Computed values

orthorhombic GeOsSe(010) surface [Pmn2<sub>1</sub>, orthorhombic] | r2SCAN+rVV10 | surface energy 1.5 J/m2
Zn4CoS5 [I-4], (130) surface | r2SCAN | surface energy 0.8 J/m2
NaZnSb [Pbca], (010) surface | r2SCAN | surface energy 0.5 J/m2
hexagonal W<sub>5</sub>B<sub>4</sub>C<sub>3</sub>(20-23) surface [P-6m2, hexagonal] | r2SCAN | surface energy 3.9 J/m2
tetragonal La<sub>3</sub>RuN<sub>4</sub>F(101) surface [I4/mcm, tetragonal] | r2SCAN+rVV10 | surface energy 1.1 J/m2
orthorhombic Be<sub>3</sub>GeSiON<sub>4</sub>(101) surface [Imm2, orthorhombic] | r2SCAN (remark: may be polar) | surface energy 2.5 J/m2
Hf2ZnN [P63/mmc], (0001) surface | r2SCAN | surface energy 1.9 J/m2
NaCu2Ga8 [I4/mmm], (102) surface | r2SCAN | surface energy 0.8 J/m2
Cu2HgSnTe4(112) surface [#82] | r2SCAN+rVV10 | surface energy 0.4 J/m2
trigonal Si<sub>4</sub>C<sub>4</sub>O(01-11) surface [P-3m1, trigonal] | r2SCAN (remark: may be polar) | surface energy 2.7 J/m2
rhombohedral Zr<sub>4</sub>Ni<sub>4</sub>GaGe<sub>2</sub>As(10-14) surface [R3m, rhombohedral], nonmagnetic calculation | r2SCAN (remark: may be polar) | surface energy 1.9 J/m2
orthorhombic MgAlB<sub>4</sub>(221) surface [Cmmm, orthorhombic] | r2SCAN | surface energy 1.8 J/m2